| formula | space group | method | splitting of the top two valence bands [eV] |
|---|---|---|---|
| Pa2OBr8 | Immm | r²SCAN+rVV10 | 0.01 |
| CaAu2F8 | Pnnm, #58 | DFT (r2SCAN) | 0.00 |
| C3H9B3Cl9N3Si3 | R3c | r²SCAN+rVV10 | 0.00 |
| CuZn2AlS4 | I-42m | DFT (r2SCAN) | 0.05 |
| CeThS4 | P4/mmm, #123 | DFT (r2SCAN) | 0.12 |
| BaZrS3 | P63/mmc | r²SCAN+rVV10 | 0.00 |
| KW2O5(AsO4) | P212121 | DFT (r2SCAN) | 0.00 |
| PbMgO3 | R3c, #161 | DFT (r2SCAN) | 0.00 |
| RbIn3S5 | P2/m | r²SCAN+rVV10 | 0.01 |
| C28H36N2 | P-1, #2 | r²SCAN+rVV10 | 0.28 |
| Rb2HgPo | Fm-3m, #225 | r²SCAN+rVV10 | 0.22 |
| RbBrF2 | R-3m, #166 | DFT (r2SCAN) | 0.00 |
| PrTm3S6 | P21/m, #11 | DFT (r2SCAN) | 0.32 |
| MgCdS2 | Cm, #8 | DFT (r2SCAN) | 0.02 |
| C13H10Cl2O3 | P-1, #2 | r²SCAN+rVV10 | 0.01 |
| ZnC4N2S4O8F12 | P21/c | r²SCAN+rVV10 | 0.00 |
| Sr2SnGeSe4 | P2/m, #10 | r²SCAN+rVV10 | 0.72 |
| Cs2VOF5 | I4mm, #107 | DFT (r2SCAN) | 0.00 |
| hcp Xe | P63/mmc, #194 | r²SCAN+rVV10 | 0.00 |
| NaSr2YSe4 | P2/m, #10 | r²SCAN+rVV10 | 0.01 |
| C15H10F3N5O2 | P-1 | r²SCAN+rVV10 | 0.15 |
| Sr7SnP6 | Ibam, #72 | r²SCAN+rVV10 | 0.00 |
| Cu6GeWSe8 | P63mc, #186 | DFT (r2SCAN) | 0.00 |
| RbK3Sb2O5 | Cm | DFT (r2SCAN) | 0.29 |
| LaMg2ZnP3 | P63/mmc, #194 | DFT (r2SCAN) | 0.00 |
| NaGeO(PO4) | C2/c | DFT (r2SCAN) | 0.12 |
| BaMgZnV2O8 | Iba2, #45 | DFT (r2SCAN) | 0.00 |
| RbCd3Cl7 | C2/m | r²SCAN+rVV10 | 0.01 |
| Ba2CaB6O12 | R-3c | DFT (r2SCAN) | 0.00 |
| CsSrInBr6 | P312, #149 | r²SCAN+rVV10 | 0.00 |
| C24H20Br2O6 | P-1 | r²SCAN+rVV10 | 0.00 |
| Tl4Mo5O17 | P-1, #2 | DFT (r2SCAN) | 0.11 |